Compound, Space group, Functional, Result
eta-W4Ni2C, -, r2SCAN, average Bader volume of W 14.2 Å3; average Bader volume of Ni 11.3 Å3; average Bader volume of C 9.4 Å3
CaYCuAu, "Amm2, orthorhombic", r2SCAN, imaginary dielectric function ε2 (interband only) at 3 eV 6.9; imaginary dielectric function ε2 (interband only) at 5 eV 3.9
YZn2Ga2, "I4/mmm, tetragonal", r2SCAN, elastic constant C11 137 GPa; elastic constant C12 44.9 GPa; elastic constant C13 69.6 GPa; elastic constant C33 136 GPa; elastic constant C44 49.4 GPa; elastic constant C66 53.0 GPa
Zr2FeZn, "P4/mmm, tetragonal", r2SCAN, imaginary dielectric function ε2 (interband only) at 0.5 eV 50; imaginary dielectric function ε2 (interband only) at 0.75 eV 43; imaginary dielectric function ε2 (interband only) at 1 eV 33; imaginary dielectric function ε2 (interband only) at 1.25 eV 25; imaginary dielectric function ε2 (interband only) at 1.5 eV 19; imaginary dielectric function ε2 (interband only) at 2 eV 18
MgZr2Au, P4mm, r2SCAN, closest Mg–Au contact distance 2.81 Å; closest Zr–Au contact distance 2.97 Å; smallest zirconium–zirconium separation d_min 3.14 Å
C12H6F2N2O4Zn, "Fdd2, orthorhombic", HSE06, calculated electronic band gap 4.61 eV
La8Sb3Te4S, R-3m, r2SCAN+rVV10, La 5d PDOS per atom integrated over occupied states 2.1; La 4f PDOS per atom integrated over occupied states 0.2; centroid of the occupied La 4f PDOS (EF = 0) -2.04 eV; Sb 5s PDOS per atom integrated over occupied states 1.5; centroid of the occupied Sb 5s PDOS (EF = 0) -9.31 eV; Sb 5p PDOS per atom integrated over occupied states 3.7
Ba2CuAuN, "P4/mmm, tetragonal", r2SCAN+rVV10, magnitude of e²qQ/h at the Cu site 45.9 MHz; highest nuclear quadrupole resonance frequency of copper 22.9 MHz; nitrogen electric field gradient (Vzz) 3.50 ×10²¹ V/m²; electric field gradient asymmetry η at the nitrogen nucleus 0.00; magnitude of e²qQ/h at the N site 1.73 MHz; highest nuclear quadrupole resonance frequency of nitrogen 1.30 MHz